amorphous Ta2O5, reaction Ta-O + H2O → Ta-OH + H-O of one molecule with one Ta-O bond, at one 1.81 Å bond picked as typical, with the attacked Ta bonded to 5 O, and the leaving O to 2 Ta at an angle of 141° to the bond, with the molecule beside it, before it reacts by r²SCAN+rVV10 (remark: a learned potential made the glass; other bonds change too) => Ta–O distance for the scissile bond (attacked to departing atom) 1.82 Å, Ta–O distance (attacked atom to the molecule's O) 3.62 Å, distance between the O of the molecule and the transferred H 1.00 Å, distance of the transferred hydrogen atom from the leaving oxygen atom 4.86 Å